{"compound": "CaMgCu2Ga2", "space_group": "P-3m1, #164", "method": "r2SCAN meta-GGA", "average partial charge on calcium by Bader partitioning [e]": 1.41, "average partial charge on magnesium by Bader partitioning [e]": 1.59, "average partial charge on copper by Bader partitioning [e]": -0.84, "average partial charge on gallium by Bader partitioning [e]": -0.66}